First-principles data

At the r2SCAN meta-GGA level, Y6ZnS5 [C2/m] shows a 4d-projected electron count per Y site in the occupied bands of 2.2, a 3d-projected electron count per Zn site in the occupied bands of 9.9, a centre of gravity of the occupied Zn 3d states with respect to the Fermi energy of -7.38 eV, a 3p-projected electron count per S site in the occupied bands of 4.7 and a centre of gravity of the occupied S 3p states with respect to the Fermi energy of -5.25 eV.
According to r²SCAN+rVV10, RbAuSeS2 [C2/c] has a 4p-projected electron count per Rb site in the occupied bands of 6.0, a Rb 4p-band center vs. VBM (occupied states) of -10.54 eV, a 5d-projected electron count per Au site in the occupied bands of 9.6, an Au 5d-band center vs. VBM (occupied states) of -3.15 eV, a 4p-projected electron count per Se site in the occupied bands of 4.1 and a Se 4p-band center vs. VBM (occupied states) of -3.08 eV.
At the r2SCAN meta-GGA level, Ba2NdSbO6 [Fm-3m] shows a 5p-projected electron count per Sb site in the occupied bands of 1.1, a Sb 5p-band center vs. VBM (occupied states) of -3.84 eV, a 2p-projected electron count per O site in the occupied bands of 5.1 and an O 2p-band center vs. VBM (occupied states) of -1.57 eV.
At the r2SCAN meta-GGA level, CuSbOTe [Pbcm] shows a 2p-projected electron count per O site in the occupied bands of 4.9, a centre of gravity of the occupied O 2p states with respect to the Fermi energy of -5.72 eV, a 5s-projected electron count per Te site in the occupied bands of 1.8, a centre of gravity of the occupied Te 5s states with respect to the Fermi energy of -11.82 eV, a 5p-projected electron count per Te site in the occupied bands of 4.6 and a centre of gravity of the occupied Te 5p states with respect to the Fermi energy of -3.37 eV.
According to r2SCAN meta-GGA, Ni2Pt [Pnma] has a 3d-projected electron count per Ni site in the occupied bands of 8.7, a centre of gravity of the occupied Ni 3d states with respect to the Fermi energy of -2.22 eV, a 5d-projected electron count per Pt site in the occupied bands of 9.0 and a centre of gravity of the occupied Pt 5d states with respect to the Fermi energy of -3.93 eV.
According to r2SCAN meta-GGA, Sc4Pd3Ag [P4/mmm] has a 3d-projected electron count per Sc site in the occupied bands of 1.8, a centre of gravity of the occupied Sc 3d states with respect to the Fermi energy of -2.23 eV, a 4d-projected electron count per Pd site in the occupied bands of 9.3, a centre of gravity of the occupied Pd 4d states with respect to the Fermi energy of -3.63 eV, a 4d-projected electron count per Ag site in the occupied bands of 9.7 and a centre of gravity of the occupied Ag 4d states with respect to the Fermi energy of -5.67 eV.
At the r2SCAN meta-GGA level, La3PdGa3Ge2 [P-62m] shows a 4s-projected electron count per Ga site in the occupied bands of 1.2, a centre of gravity of the occupied Ga 4s states with respect to the Fermi energy of -6.23 eV, a 4p-projected electron count per Ga site in the occupied bands of 2.0, a centre of gravity of the occupied Ga 4p states with respect to the Fermi energy of -2.87 eV, a 4s-projected electron count per Ge site in the occupied bands of 1.3 and a centre of gravity of the occupied Ge 4s states with respect to the Fermi energy of -8.31 eV.
According to r2SCAN meta-GGA, Ca2HfSnN4 [P2/m] has a 2p-projected electron count per N site in the occupied bands of 4.5 and a N 2p-band center vs. VBM (occupied states) of -2.12 eV.
According to r2SCAN meta-GGA, HoCuIn [P-62m] has a 5p-projected electron count per In site in the occupied bands of 2.5 and a centre of gravity of the occupied In 5p states with respect to the Fermi energy of -2.54 eV.
According to r2SCAN meta-GGA, CoRh2InB [P4/mmm] has a 5p-projected electron count per In site in the occupied bands of 2.1, a centre of gravity of the occupied In 5p states with respect to the Fermi energy of -3.71 eV, a 2p-projected electron count per B site in the occupied bands of 2.5 and a centre of gravity of the occupied B 2p states with respect to the Fermi energy of -4.81 eV.
At the r2SCAN meta-GGA level, BaMg4Zn2 [Cmmm] shows a 5p-projected electron count per Ba site in the occupied bands of 6.0, a centre of gravity of the occupied Ba 5p states with respect to the Fermi energy of -13.64 eV, a 3d-projected electron count per Zn site in the occupied bands of 10 and a centre of gravity of the occupied Zn 3d states with respect to the Fermi energy of -7.28 eV.
At the r2SCAN meta-GGA level, Y4IrAg3 [P4/mmm] shows a 4d-projected electron count per Y site in the occupied bands of 2.1, a centre of gravity of the occupied Y 4d states with respect to the Fermi energy of -2.15 eV, a 5d-projected electron count per Ir site in the occupied bands of 8.1, a centre of gravity of the occupied Ir 5d states with respect to the Fermi energy of -2.49 eV, a 4d-projected electron count per Ag site in the occupied bands of 9.7 and a centre of gravity of the occupied Ag 4d states with respect to the Fermi energy of -5.28 eV.